When the (100) surface of BaMg2Ge2 [I4/mmm, No. 139] (t_film = 9.2 Å) is calculated with HSE, the computed electronic band gap is 0.00 eV.

When the (110) surface of SrAu2Ge2 [P4/nmm, No. 129] (t_film = 6.7 Å) is calculated with GGA-PBEsol, the computed electronic band gap is 0.00 eV.

We ran DFT-LDA on Ca3WN3 [P63/m, No. 176] and found that its computed electronic band gap is 0.00 eV.

When magnesium substituting for silicon in CaF2-type NiSi2 (on 1 of 32 sublattice sites) is calculated with optB88-vdW (remark: doubtful), the average DOS within approximately ±0.4 eV of the Fermi level is 0.305 states/eV per atom.

We ran optB88-vdW on the (11-20) surface of Ga3AlN4 [R3m] (7.9 Å film) (remark: doubtful: it includes the strain energy of another functional's geometry) and found that its surface formation energy is 2.24 J/m^2.

We ran HSE on a neutral lead-on-iron antisite in Ba3Fe2PbO9 [P-3m1, No. 164] (30-atom supercell) and found that its average DOS within approximately ±0.4 eV of the Fermi level is 0.051 states/eV per atom, its spin polarization near the Fermi level is 99.93 %, its M_tot per cell is 12 Bohr magnetons and its highest spin moment of any atom is 3.735 Bohr magnetons.

When the (11-20) surface of hexagonal CsVCl3 [P63/mmc] (10.8 Å film) is calculated with HSEsol (remark: not the ground state), the ionization potential (IP) is 4.64 eV.

When the (11-20) surface of Li2Nb2Se3S [P3m1, No. 156] (t_film = 6.9 Å) is calculated with HSE, the electron affinity is 4.08 eV.